When an O atom (neighbours Ga at 1.84 Å (which has 3 O), Ga at 1.87 Å (4 O), Ga at 1.94 Å (5 O); 2.93 Å from the defect) at an O vacancy holding one H (charge 0; as H on metal; the missing O was bonded to 2 Ga and 1 Zn; nearest metals Ga at 1.7 Å, Ga at 1.8 Å, Zn at 2.4 Å, Ga at 2.9 Å and Ga at 3.1 Å) in amorphous oxide of Ga and Zn in the atomic ratio 5:1 is calculated with HSE06 on r²SCAN geometries (remark: a learned potential made the glass; this form is never the stable one in HSE06), the s-orbital spin population in the atom's PAW sphere is 0.005 electrons and the p component of the local spin magnetization in the PAW sphere is 0.054 electrons.
When the gas-phase dissociative electron attachment e⁻ + AlH3(NHMe2) → AlH3⁻ + HNMe2 is calculated with B2GP-PLYP-D3(BJ)//ωB97X-D3(BJ) (remark: not checked against measurements), the thermochemical threshold Eth(0 K) is 1.08 eV.
We ran LAK with a full core hole on r²SCAN geometries on an O atom (neighbours Zn at 2.06 Å (which has 4 O), In at 2.08 Å (5 O), In at 2.16 Å (6 O), In at 2.41 Å (6 O)) in InGaZnO4 (amorphous) (defect-free, quenched sample 1, 1 eV broadening, energy scale calibrated to ZnO's measured peak) (remark: not checked against measurements; a learned potential made the glass) and found that its cross section at the 1st of 2 maxima in the O K-edge NEXAFS spectrum is 1.03 Mb and its σ_abs at O K-edge peak 2 of 2 is 0.73 Mb.
When a carbon substitutional on hafnium in HfO2 (space group P42/nmc) is calculated with DFT-HSE06 (remark: this charge state isn't settled), the nearest-neighbour distance dNN of C (neighbour: O), charge -2 is 1.34 Å, the off-center displacement of C (charge state -2) is 0.68 Å, the nearest-neighbour distance dNN of C (neighbour: O), charge -3 is 1.44 Å and the off-center displacement of C (charge state -3) is 0.73 Å.